Simulation summary

Calculations on LaCuF6 in R-3m, #166 with PBEsol+SOC yield an effective mass of electrons of 1.10 m0.
Calculations on Hg3Cd5S7Se in P3m1 (on the lattice of Hg3Zn5S7Se) with DFT-PBEsol yield an effective mass of electrons of 0.06 m0.
With DFT-PBEsol, we obtain for BaCaZnS3 in Cmcm, #63 an effective mass of electrons of 0.43 m0.
With r2SCAN+D3(BJ), we obtain for Ag2SnCl6 in R-3 (-3% biaxial strain in the (0001) plane, other dimensions held) an effective mass of electrons of 0.55 m0.
With BLYP, we obtain for Na2SnSeTe in P21/m an effective mass of electrons of 0.29 m0.
With DFT-r2SCAN, we obtain for KIn3P2Te2 in P-4m2, #115 an effective mass of electrons of 0.13 m0.
With DFT-r2SCAN, we obtain for SrCu2O2 in I41/amd, #141 (remark: doubtful: the result may have an error that comes from the set-up or the analysis) an effective mass of electrons of 0.53 m0.
Calculations on Cu4Cl2IBr in I-4, #82 with DFT-HSE06 yield an effective mass of electrons of 0.26 m0.
Calculations on KMgBiF6 in P312, #149 (at a pressure of 3 GPa) with DFT-r2SCAN yield an effective mass of electrons of 1.38 m0.
Calculations on C8H4As2 in P21/c, #14 with HSE06+D3 (remark: doubtful) yield an effective mass of electrons of 1.54 m0.
With WC, we obtain for Ba2BiCl in R-3m an effective mass of electrons of 0.43 m0.
With DFT-HSE06, we obtain for BaSCl in C2/m, #12 an effective mass of electrons of 0.71 m0.
With DFT-PBEsol, we obtain for barium difluoride in P63/mmc, #194 (at a pressure of 4 GPa) an effective mass of electrons of 0.56 m0.
With SCAN, we obtain for Zn2CdSnO4 in Imm2, #44 an effective mass of electrons of 0.66 m0.
Calculations on BeAs2 in P21/c, #14 (at a pressure of 5 GPa) with GAM (remark: doubtful) yield an effective mass of electrons of 0.31 m0.
Calculations on Lu2CN2O2 in P63/mmc, #194 (same cell size and shape as In2CN2O2) with DFT-PBEsol yield an effective mass of electrons of 0.66 m0.